Computed values

Task: estimate the DFT (LDA) result for Pb3FeMn2 in #65.
Answer: bulk modulus K 112 GPa

Q: What does MACE-MPA-0 (machine-learned potential) give for RhSc2Lu4O12 in #1?
A: The minimum optical phonon frequency ω_min at the Γ point (imaginary modes negative) is 83.26 cm⁻¹.

Q: What does WC give for AlPtCoRu in #216?
A: The magnetic moment is 0.4 μ_B/atom.

Task: estimate the DFT (r2SCAN) result for SrBa2Br6 in #189.
Answer: c13 22.54 GPa, c33 45.15 GPa, c44 17.69 GPa, isotropic Poisson ratio (VRH) 0.305, isotropic aggregate VP 3.307 km s⁻¹ and transverse sound velocity vt of the polycrystalline aggregate 1.751 km s⁻¹

Q: What does DFT (r2SCAN) give for Ga2In2BSb5 in #160?
A: The density of electronic states g(E) within roughly 0.2 eV on either side of the Fermi level is 0.060 states/eV per atom.

Task: estimate the DFT (r2SCAN) result for SnCo3Mn2 in #164.
Answer: density of electronic states g(E) within roughly 0.2 eV on either side of the Fermi level 0.514 states/eV per atom, spin polarisation of the electronic states near the Fermi level 17.33 % and largest on-site spin moment 3.309 μ_B

Task: estimate the r2SCAN+D3(BJ) result for C4N5O3 in #2 (pressurized to 4.5 GPa).
Answer: a 3.763 angstrom, cell parameter along the b axis 7.436 angstrom, lattice constant c 9.062 angstrom, calculated density 2.310 g/cc, average nearest-neighbour interatomic distance 1.318 angstrom and average distance from the O site to its 2 nearest neighbors 1.360 angstrom

Task: estimate the DFT (r2SCAN) result for Y3IrCuNiAl3 in P-62m.
Answer: atomic volume 19 Å^3/atom

Q: What does PET-OMat-S (machine-learned potential) give for PbRu2La2Si in #99?
A: The atomic volume is 24 Å^3/atom.

Q: What does PBE0 give for In2Ge2O7 in #227 (-0.75% isotropic strain within the (111) plane)?
A: The computed direct band gap is 3.969 eV.
Experimentally, unstrained In2Ge2O7 (C2/m) has a band gap of 4.43 eV.

Task: estimate the HISS result for ordered Mg0.5Cd0.25Zn0.25O in #156.
Answer: computed direct band gap 3.027 eV and hole eff. mass (directional harmonic avg.) 1.317 mₑ

Task: estimate the WC result for Al2Cu4NbTi in #123 (+2% isotropic strain within the (001) plane) (remark: doubtful).
Answer: magnetic moment 0.1 μ_B/atom